First-principles data

Q: What does PBE give for TaN (P-6m2) (under -2.4% of biaxial strain in the (0001) plane)?
A: The density of states within about 0.4 eV of the Fermi energy is 0.047 states/eV per atom.